First-principles data

1. P3̄1m SrSb₂O₆ (101̄1)/P4̄m2 CdZnTe₂ (100) [zincblende (110)] junction: r2SCAN+rVV10 with HSE06 band edges valence band offset of SrSb₂O₆ with respect to CdZnTe₂ -3.39 eV, conduction band offset of SrSb₂O₆ with respect to CdZnTe₂ -0.07 eV
2. Cmcm CaTi2O4(001) on P213 RuSi(100): r2SCAN+rVV10 (remark: this method failed a lab check: work of separation) interfacial work of separation 2.20 J m⁻²
3. 1L GaSe/Ru (0001): r2SCAN+rVV10 unrelaxed separation energy per unit area 1.176 J m⁻², interfacial separation d_int 2.351 Å, work function Φ of the contact 5.069 eV, change in vacuum level upon adsorption of the 2D material -0.818 eV
4. Pnnm OsSb₂ (010)/Imma SiB₃ (100) junction: r2SCAN+rVV10 with HSE06 band edges valence band offset of OsSb₂ with respect to SiB₃ 0.42 eV, conduction band offset of OsSb₂ with respect to SiB₃ -0.88 eV
5. HfSn/4H-SiC (0001̄) Schottky contact: r2SCAN with HSE06 band edges (remark: this method failed its lab check) ΦBn 1.19 eV, ΦBp 1.94 eV
6. Ni3Sn4 on 4H-SiC(000-1): DFT-r2SCAN specific interfacial energy 1.57 J m⁻²
7. 4H-SiC channel with an a-B₀.₈La₀.₂O₁.₅ dielectric: r2SCAN with hybrid band edges (remark: a learned potential made the glass; this method failed a lab check: barrier for electrons) conduction band offset of B₀.₈La₀.₂O₁.₅ with respect to 4H-SiC 2.52 eV
8. Fm3̄m Au (111) grown on I4̄2d AgGaSe₂ (103): r2SCAN+rVV10 (remark: this method failed a lab check: work of separation) interfacial work of separation 1.14 J m⁻²
9. Bi₃Ni on an a-HfO₂ substrate: DFT-r2SCAN (remark: a learned potential made the glass) work function of the separated electrode 4.048 eV, unrelaxed interfacial separation energy per unit area 0.163 J m⁻²
10. GaN channel with an a-B₀.₆Lu₀.₄O₁.₅ dielectric: r2SCAN with hybrid band edges (remark: a learned potential made the glass) valence band offset of GaN with respect to B₀.₆Lu₀.₄O₁.₅ 1.293 eV
11. F-43m CdTe(110) on F-43m InSb(110): r2SCAN+rVV10 (remark: this method missed its lab check) conduction band offset of CdTe with respect to InSb 0.39 eV
12. substitutional Ge on the Si site at the CoSi₂(001)/Si(001) interface, sevenfold structure, 1.69×10¹⁴ per cm²: DFT-r2SCAN (remark: an idealized interface; this method failed its lab check) n-SBH shift relative to the undoped interface -0.01 eV
13. Pm-3m RuAl(110) on P4/nmm ZrSiS(001): r2SCAN+rVV10 interfacial work of separation 1.83 J m⁻², shortest nearest-neighbour distance across the interface 2.24 Å, contact potential Vc 0.03 eV
14. Pmc2₁ ScAlN₂ (110) grown on Fm3̄m Pt (110): r2SCAN+rVV10 (remark: an idealized interface; this method failed its lab check) ion-relaxed inverse interfacial capacitance Ci⁻¹ -0.6 m²/F, ΔEOT (relaxed ions) -0.2 Å
15. InGaAs (50% In)–Al₀.₅₆₂₅Ga₀.₄₃₇₅As₀.₆₂₅Sb₀.₃₇₅ heterointerface, pseudomorphic on In₀.₅Ga₀.₅As(001): HSE06 + spin-orbit coupling conduction band offset of Al₀.₅₆₂₅Ga₀.₄₃₇₅As₀.₆₂₅Sb₀.₃₇₅ with respect to In₀.₅Ga₀.₅As 0.893 eV, valence band offset of In₀.₅Ga₀.₅As with respect to Al₀.₅₆₂₅Ga₀.₄₃₇₅As₀.₆₂₅Sb₀.₃₇₅ -0.112 eV, calculated band gap of In₀.₅Ga₀.₅As 0.681 eV, calculated band gap of Al₀.₅₆₂₅Ga₀.₄₃₇₅As₀.₆₂₅Sb₀.₃₇₅ 1.461 eV
16. amorphous-SiO₂/mostly crystalline HfO₂ interface with an oxide layer of Li at a dose of 10.9×10¹⁴ cations per cm²: DFT-r2SCAN (remark: a learned potential made the glass; this method failed its lab check) threshold voltage shift -1.073 V, increase in stack thickness 1.398 Å, energy per cation relative to the crystalline oxide -0.625 eV
17. WSi₂/c-BN (001) Schottky contact: DFT-r2SCAN specific interfacial energy 4.77 J m⁻²
18. 1L-MoO₃/1L-ZrNCl: r2SCAN+rVV10 with HSE06 band edges (remark: unreliable, as it has next to no gap; this method failed a lab check: barrier for holes) valence band offset of ZrNCl with respect to MoO₃ 2.219 eV
19. P4̄m2 AlInP₂ (100) [zincblende (110)] grown on F4̄3m GaAs (110): r2SCAN+rVV10 interfacial work of separation 1.97 J m⁻², smallest atom-to-atom distance between the two slabs 2.36 Å, dipole-induced energy shift at the interface 0.04 eV
20. Fd-3m NdPt2(110) on Fm-3m CaF2(110): r2SCAN+rVV10 with HSE06 band edges (remark: this method failed a lab check: a barrier's change between two metals on one substrate; 4f levels left out) ΦBn 2.78 eV, ΦBp 6.71 eV
21. Pnnm Bi₂O₂S (110) grown on R3̄m CaUO₄ (011̄2): r2SCAN+rVV10 interfacial work of separation 0.47 J m⁻², shortest nearest-neighbour distance across the interface 2.48 Å, dipole-induced potential shift at the interface -0.13 eV
22. GaN channel with an a-Ba₀.₈Ta₀.₂O₁.₃ dielectric: dielectric-dependent PBE0 (remark: a learned potential made the glass) calculated band gap of the dielectric 4.750 eV
23. Fm-3m Pd(111) on P63/mmc MoSe2(0001): r2SCAN+rVV10 (remark: this method failed a lab check: work of separation) interfacial work of separation 1.41 J m⁻²
24. I4̄2d SiO₂ (110)/Pm3̄m CsAu (110) junction: r2SCAN+rVV10 with HSE06 band edges valence band offset of SiO₂ with respect to CsAu -5.06 eV, conduction band offset of SiO₂ with respect to CsAu 1.70 eV